Boltzmann equation in PET-MAD, on a structure that the potential relaxed and DFT didn't predicts that Pb4SnTe4Se (space group R3m, #160) (temperature: 300) has a mean relative phonon linewidth at 300 K (BTE, machine-learning potential) of 34.43 %. r2SCAN+rVV10 predicts that NaPrGeTeS2 (space group P3m1) has a mean atomic volume of 26.2 A^3/atom. r2SCAN+rVV10 predicts that SiAs4S4 (space group I-4) has a net magnetization of 0.00 μB per atom. r2SCAN gives Li6Y2Mg11 (space group R-3m, #166) a heat of formation of 0.00 eV per atom.